{"compound": "O interstitial in low-density amorphous InGaZnO4 (5.24 g/cm³)", "system": "site whose relaxed geometry at charge 0 is a peroxide anion, neighbors In at 2.14 and 2.15 Å for one O, Zn at 2.04 Å and In at 2.28 Å for its partner, EF at the bottom of the conduction band, ½O2 as reference", "method": "DD-PBE0", "remark": "a learned potential made the glass; not checked against measurements, and a related check on crystals missed; one site in one model; includes a lasting rearrangement of the glass", "defect formation energy, q = -2 [eV]": -2.50}
{"compound": "adsorbed Hf(HI)(NH) on Hf/N-terminated HfN(100)", "method": "rev-vdW-DF2", "remark": "this method missed its lab check; the program warned about an electronic state; some starts fell apart, so it may be short-lived", "ΔEf [Hf(s), HI(g), NH3(g), H2(g) reference] [eV]": -0.98}
{"compound": "Al(N(CH3)2) adsorbed on Mo(321)", "method": "optB88-vdW//rev-vdW-DF2", "remark": "the same calculation in rev-vdW-DF2 missed its lab check", "ΔEf [Al(s), CH4(g), NH3(g), H2(g) reference] [eV]": -0.88}
{"compound": "TaH2/ε-TaN(10-11) (N-terminated surface)", "method": "optB88-vdW//rev-vdW-DF2", "remark": "the same calculation in rev-vdW-DF2 missed its lab check", "formation energy relative to Ta(s) and H2(g) [eV]": -0.54}
{"compound": "adsorbed cyclo[C(CH(CH3)2)CH(O)CHC(CH2)CHCH] on the Ru(0001) surface", "method": "optB88-vdW//rev-vdW-DF2", "remark": "the same calculation in rev-vdW-DF2 missed its lab check", "formation energy (gas-phase references: CH4, H2O, H2) [eV]": 6.73}
{"compound": "H adsorbed on the Si-terminated (112) surface of tetragonal MoSi2 with 14.5 preadsorbed F atoms per nm²", "system": "1.24 nm² surface supercell", "method": "optB88-vdW//rev-vdW-DF2", "remark": "the same calculation in rev-vdW-DF2 missed its lab check on clean surfaces; the surface itself rearranges; the layer has a lower arrangement that the search missed; may include a further rebuilding of the surface", "reaction energy of formation from gaseous H2 [eV]": -0.21, "shift in adsorption energy vs. the clean surface (positive if weaker) [eV]": 0.32}
{"compound": "Rh(C2H4)2Cp adsorbed on Rh(111)", "method": "optB88-vdW//rev-vdW-DF2", "remark": "the same calculation in rev-vdW-DF2 missed its lab check", "formation energy (against Rh(C2H4)2Cp(g)) [eV]": -1.38, "ΔEf (vs. Rh(s), CH4(g), H2(g)) [eV]": 8.98}
{"compound": "atomic O adsorbed on Al-terminated θ-CuAl2(001) precovered with 13.7 O per nm²", "system": "1.46 nm² surface supercell", "method": "optB88-vdW//rev-vdW-DF2", "remark": "the same calculation in rev-vdW-DF2 missed its lab check on clean surfaces; the surface itself rearranges; the layer rearranges into a higher form than its reference, and a lower one may exist; the layer has a lower arrangement that the search missed; may include a further rebuilding of the surface", "E_f (vs. H2O(g), H2(g)) [eV]": -1.90, "shift in adsorption energy vs. the clean surface (positive if weaker) [eV]": 0.39}